Q: What does r²SCAN give for MgIn2HfO6 (P-3m1)?
A: The calculated min. direct gap is 1.937 eV.

Q: What does PBE+D3(BJ) give for BiLaOSe2 (#129) (lattice parameters set to LaOBiS2 values) (remark: doubtful)?
A: The average high-frequency dielectric constant is 20.37 and the polarization-averaged long-wavelength refractive index is 4.513.

Q: What does MACE-MPA-0+D3(BJ) (machine-learned potential) give for HfS2Se2Sn (#156) (remark: without LO-TO splitting)?
A: The highest phonon wavenumber at q = 0 (without LO–TO splitting) is 317 cm⁻¹.

Q: What does MACE-MPA-0 (machine-learned potential) give for FeO3V (#161)?
A: The mean atomic volume is 10.9 Å^3/atom.

Task: estimate the GGA-PBEsol result for S4Se2Zr3 (#2) ((001) biaxial strain, ε∥ = +1%, ε⊥ = 0).
Answer: calculated min. direct gap 1.144 eV

Task: estimate the DFT-LDA result for SnTe (Pnma) (remark: doubtful: it includes the strain energy of another functional's geometry).
Answer: enthalpy of formation -0.23 eV/atom
Experimentally, SnTe (Fm-3m) has a formation enthalpy of -60.7 kJ/mol, or -0.315 eV/atom (298 K).

Q: What does GGA-PBEsol give for Co3GeNiSi3 (#146) (biaxially strained by -1% in the (0001) plane)?
A: The lattice parameter a is 6.210 Å, the cell parameter along the c axis is 7.821 Å, the density ρ is 7.483 g/cc, the mean nearest-neighbour (NN) spacing is 2.305 Å, the minimum first-shell coordination distance d_min of Co is 2.287 Å and the longest Co–neighbour distance in the first coordination sphere is 2.767 Å.

Q: What does PBE+U give for Cs2LiMn3F12 (R-3m)?
A: The mean atomic volume is 16.1 Å^3/atom.

Q: What does PET-OMat-S (machine-learned potential) give for CoNbRuTi (#99) (remark: without LO-TO splitting)?
A: The highest phonon wavenumber at q = 0 (without LO–TO splitting) is 296 cm⁻¹.

Q: What does GGA-PBE give for CoPd (P3m1) (+1% biaxial strain in the (11-20) plane)?
A: The mean atomic volume is 13.5 Å^3/atom.

Q: What does SCAN give for L10 FeNi?
A: The magnetization M is 1.76 μB/atom.
Measurements on Fe0.5Ni0.5 (alloy, Fm-3m) find a saturation moment per atom of 1.56 μB (single crystal, 300 K, disordered, volume magnetization).

Q: What does HSE give for a sheet of InSbSe2Te?
A: The WF is 5.64 eV.